Pb3InTe4 (Pm-3m) / anisotropic Eliashberg theory in PBEsol / T_c obtained by solving the anisotropic Eliashberg equations 6.2 K
K2TlInTe4 (I-42m) / r2SCAN with spin-orbit coupling / r²SCAN spin-splitting energy ΔE at the VBM 9 meV / CB-edge spin splitting Δ_c from r2SCAN 0.000 meV / r²SCAN conduction-band-edge Rashba constant 0.08 eV Å / fraction of the CBM spin texture along a single axis (r2SCAN) 50 % / overall weight of one spin axis in the CB-edge spin texture with the r2SCAN meta-GGA 50 %
Hf2TcH (I-4m2) / anisotropic Eliashberg theory in PBEsol / T_c obtained by solving the anisotropic Eliashberg equations 0.7 K
Hf2NCl2 (P-3m1) / r2SCAN+rVV10 / E_f -1.88 eV/atom